First-principles data

DFT-r2SCAN gives substitutional hydrogen on an oxygen site, H_O, in amorphous indium gallium zinc oxide (In:Ga:Zn = 3:2:1) (site-averaged, E$_F$ at the CBM, relative to ½O$_2$ and ½H$_2$) (remark: a learned potential made the glass; not checked against measurements) a formation energy (charge +1) of 3.04 eV.
optB88-vdW//rev-vdW-DF2 gives W(CH$_3$)$_3$ on W(110) (remark: the same calculation in rev-vdW-DF2 missed its lab check) a formation energy (against W(s), CH4(g) and H2(g)) of 1.53 eV.
HISS predicts that interstitial H near the interface of amorphous HfO2 on amorphous SiO2 (5.5 Å into the amorphous HfO2 from interface 2, bonded to 1 O at charge +2, bonded to 3 Hf at charge -1, Fermi level at the VBM of amorphous HfO2, against H2 molecules) (remark: one site in one model; the H stays a proton, with its electrons on the stack's own atoms; not checked against measurements) has a formation energy (charge 0) of 1.75 eV.
RPBE//rev-vdW-DF2 gives the Mo(H$_2$O)(NH) adsorbate on the mixed molybdenum/nitrogen termination of beta-Mo$_2$N(001) (remark: the same calculation in rev-vdW-DF2 missed its lab check) a formation energy (against Mo(s), NH3(g), H2O(g) and H2(g)) of 0.94 eV.